DFT results

InPd6W (space group P4/mmm) was studied in r²SCAN, where its ΔE_f equals -0.2 eV/atom.

RhNiB (space group F-43m) was studied in r²SCAN, where its ΔE_f equals -0.3 eV/atom.